First-principles data

conversion of [Cd(H₂O)₇]²⁺ to dissolved [Cd(HPO₄)(H₂O)₅] in water with uptake of one HPO₄²⁻ and loss of 2 H₂O, ligand, in any protonation state: phosphate
functional: PBE0-D3(BJ)/SMD//B3LYP-D4 with 12 explicit outer waters
remark: the same calculation in ωB97M-V/SMD missed its lab check; the method's mean absolute error on like measurements is 2.2 log units
base-10 logarithm of the binding constant K at 25 °C: 6.3

reaction [Au(H₂O)₂]⁺ + NH₃ ⇌ [Au(NH₃)(H₂O)]⁺ + H₂O in aqueous solution
functional: r²SCAN-D4/SMD//B3LYP-D4 with 12 explicit outer waters
remark: the same calculation in ωB97M-V/SMD missed its lab check; the method's mean absolute error on like measurements is 1.9 log units
base-10 logarithm of the binding constant K at 25 °C: 8.9